Calculated properties

| Compound | Case | Functional | Remark | Result |
|---|---|---|---|---|
| amorphous HfO2 with 6.7×10¹⁴ OH/cm² | trichloro(cyclopentadienyl)hafnium adsorbed on a full inhibitor layer of aniline (bound by aniline + OH* → C6H6N* + H2O; 4.2 per nm²), less one molecule per cell,, cell footprint 1.19 nm², gas pressure set to 10 Pa | transition-state theory on ωB97M-V//r²SCAN+rVV10 | not checked against measurements; one patch of a glass that a learned potential made; with estimated vibrations | log10 θeq of the intact molecule at 250 °C, neglecting reactions -5.6 |
| clean Cu(111) | bis(ethylcyclopentadienyl)ruthenium adsorbed on a full inhibitor layer of butylsilane (bound by SiH3(nBu) → SiC4H11* + ½ H2; 6.1 per nm²), cell footprint 1.48 nm², gas pressure set to 10 Pa | transition-state theory on r²SCAN+rVV10 | not checked against measurements; with estimated vibrations | log10 θeq of the intact molecule at 250 °C, neglecting reactions -10.8 |
| clean W(110) | (cyclopentadienyl)tris(dimethylamido)hafnium adsorbed on a full inhibitor layer of octylphosphonic acid (bound by OctPO3H2 → PC8H18O3* + ½ H2; 5.4 per nm²), cell footprint 1.48 nm², gas pressure set to 10 Pa | transition-state theory on rev-vdW-DF2//r²SCAN+rVV10 | not checked against measurements; with estimated vibrations | log10 θeq of the intact molecule at 250 °C, neglecting reactions -10.4 |
| clean TiN(100) | tricarbonyl(trimethylenemethane)ruthenium adsorbed on a full inhibitor layer of 1,3-dimethylimidazol-2-ylidene (bound by IMe → C5H7N2* + ½ H2; 3.4 per nm²), cell footprint 1.78 nm², gas pressure set to 10 Pa | transition-state theory on r²SCAN+rVV10 | not checked against measurements; its electronic state is in doubt; with estimated vibrations | log10 θeq of the intact molecule at 250 °C, neglecting reactions -7.5 |
| amorphous Si3N4 film surface with NH2 and NH site densities of 4.3 and 4.3 nm⁻², respectively | bis(ethylcyclopentadienyl)ruthenium adsorbed on a full inhibitor layer of pinacolborane (bound by HBpin + H* → BC6H12O2* + H2; 1.7 per nm²), less one molecule per cell,, cell footprint 1.16 nm², gas pressure set to 10 Pa | transition-state theory on optB88-vdW//r²SCAN+rVV10 | not checked against measurements; one patch of a glass that a learned potential made; the slab has a lower form; with estimated vibrations | log10 θeq of the intact molecule at 250 °C, neglecting reactions -0.9 |
| amorphous Al2O3 with 7.2×10¹⁴ OH/cm² | MoO2Cl2 adsorbed on a full inhibitor layer of pinacolborane (bound by HBpin + H* → BC6H12O2* + H2; 2.7 per nm²), less one molecule per cell,, cell footprint 1.11 nm², gas pressure set to 10 Pa | transition-state theory on r²SCAN+rVV10 | not checked against measurements; one patch of a glass that a learned potential made; the slab has a lower form; with estimated vibrations | log10 θeq of the intact molecule at 400 °C, neglecting reactions -3.3 |
| methylated amorphous SiO2 (a model of SiOCH), with 2.8 Si-CH3 and 1.4 OH per nm², carrying the product of O-H* + Ru(dmpd)2 → O-Ru(dmpd)* + Hdmpd | H2 adsorbed, cell footprint 1.45 nm², gas pressure set to 10 Pa | transition-state theory on r²SCAN+rVV10 | not checked against measurements; one patch of a glass that a learned potential made; the precursor's own reaction is doubtful; the slab may have a lower form | log10 θeq of the intact molecule at 250 °C, neglecting reactions -5.9 |
| hexagonal La2O3(0001) surface with a hydroxyl density of 10.0 OH/nm² | tricarbonyl(trimethylenemethane)ruthenium adsorbed on a full inhibitor layer of butanethiol (bound by BuSH + OH* → C4H9S* + H2O; 5.8 per nm²), cell footprint 1.20 nm², gas pressure set to 10 Pa | transition-state theory on HSE06-D3(BJ)//r²SCAN+rVV10 | not checked against measurements; the slab has a lower form; the surface has many forms, and lower ones may exist; with estimated vibrations | log10 θeq of the intact molecule at 250 °C, neglecting reactions -11.4 |
| bare Ru(0001) | dicobalt hexacarbonyl tert-butylacetylene adsorbed on a full inhibitor layer of (dimethylamino)trimethylsilane (bound by SiMe3(NMe2) → SiC5H14N* + ½ H2; 1.9 per nm²), less one molecule per cell,, 1.57 nm² cell, gas at 10 Pa | transition-state theory on optB88-vdW//r²SCAN+rVV10 | not checked against measurements; with estimated vibrations | log10 θeq of the intact molecule at 250 °C, neglecting reactions 0.0 |
| clean NiAl(110) | bis(ethylcyclopentadienyl)ruthenium adsorbed on a full inhibitor layer of aniline (bound by aniline → C6H6N* + ½ H2; 4.3 per nm²), less one molecule per cell,, cell footprint 0.92 nm², gas pressure set to 10 Pa | transition-state theory on rev-vdW-DF2//r²SCAN+rVV10 | not checked against measurements; crowded by its periodic images; with estimated vibrations | log10 θeq of the intact molecule at 250 °C, neglecting reactions -7.7 |
| clean Mo(110) | Mo(CO)6 adsorbed on a full inhibitor layer of 3-hexyne (bound by hexyne → C6H9* + ½ H2; 3.3 per nm²), cell footprint 1.54 nm², gas pressure set to 10 Pa | transition-state theory on rev-vdW-DF2//r²SCAN+rVV10 | not checked against measurements; with estimated vibrations | log10 θeq of the intact molecule at 250 °C, neglecting reactions -9.6 |
| amorphous MoO3 with 4.1 OH per nm² (a model of molybdenum's native oxide) | tetrakis(dimethylamido)hafnium adsorbed on a full inhibitor layer of butylphosphonic acid (bound by BuPO3H2 + OH* → PC4H10O3* + H2O; 3.4 per nm²), less one molecule per cell,, 1.46 nm² cell, gas at 10 Pa | transition-state theory on HSE06-D3(BJ)//r²SCAN+rVV10 | not checked against measurements; its electronic state is in doubt; may be too low, as electrons probably enter the slab's coarsely sampled conduction band; one patch of a glass that a learned potential made; the reference layer relaxed to a lower form; with estimated vibrations | log10 θeq of the intact molecule at 250 °C, neglecting reactions -2.1 |
| clean Pt(111) | tricarbonyl(trimethylenemethane)ruthenium adsorbed on a full inhibitor layer of butylphosphonic acid (bound by BuPO3H2 → PC4H10O3* + ½ H2; 4.8 per nm²), cell footprint 1.67 nm², gas pressure set to 10 Pa | transition-state theory on rev-vdW-DF2//r²SCAN+rVV10 | not checked against measurements; with estimated vibrations | log10 θeq of the intact molecule at 250 °C, neglecting reactions -11.6 |